PBEsol+DMFT predicts that HfIrCoAl [F-43m] has a computed band-gap energy of 0.00 eV.

LDA predicts that Pt replacing In in B1 InAs (1 out of 16) has a mean density of states in a window of roughly ±0.4 eV centred on EF of 0.505 states/eV per atom.

PBEsol predicts that a neutral Ba vacancy defect in BaGd2O4 [Fd-3m] (calculated in a cell of 28 atoms) has a net spin magnetization integrated over the cell of 54 Bohr magnetons and a maximum site-projected spin moment of 6.814 Bohr magnetons.

r2SCAN predicts that the (100) face of orthorhombic antiperovskite Ba3GeO (15.1 Å thin film) has an E_surf of 0.46 J/m2.